Simulation summary

crystal & space group & theory & volume [Å³/atom] \\
\hline
Ga$_{2}$Al$_{2}$C & R-3m & r2SCAN & 13.9 \\
GaMo$_{3}$Se$_{3}$ & P-3 & r2SCAN & 21.6 \\
La$_{6}$Cu$_{7}$Sb$_{8}$ & R3 & r2SCAN & 23.7 \\
TlLaTe$_{2}$ & P6$_{3}$/mmc & r²SCAN+rVV10 & 37.6 \\